| Compound | Case | Theory | Remark | s-projected atomic spin population (PAW sphere) [electrons] | p component of the local spin magnetization in the PAW sphere [electrons] | l = 2 spin population in the atom's PAW augmentation sphere [electrons] |
|---|---|---|---|---|---|---|
| low-density amorphous structure of InGaZnO4 at 4.75 grams per cubic centimetre | Zn atom (neighbours O at 1.91, 1.97 and 1.99 Å; nearest metal In at 3.00 Å; 1.96 Å from the defect) at an O vacancy holding one H (charge 0; as H on metal; the missing O was bonded to 1 In, 1 Ga and 1 Zn; nearest metals In at 1.8 Å, Zn at 2.0 Å, Ga at 2.3 Å, In at 3.7 Å and Zn at 4.1 Å) | HSE06 on r2SCAN geometries | a learned potential made the glass; this form is never the stable one in HSE06 | 0.019 | 0.025 | 0.008 |